Calculated properties

crystal	space group	system	functional	isotropic ¹³C hyperfine coupling a [MHz]	axial ¹³C hyperfine coupling b (A∥ = a + 2b) [MHz]	net spin on the atom (in its Voronoi cell) [electrons]
4H-carborundum	P6_3mc	O interstitial defect adjacent to interstitial C, 4H polytype, charge -1, spin 1/2, about Cs symmetry, nucleus: C with 4 Si at 1.83 to 1.94 Å, 3.13 Å from the atom with the most spin, mean of 2 alike	DD-PBE0 on HSE06 geometries	24.6	2.44	0.023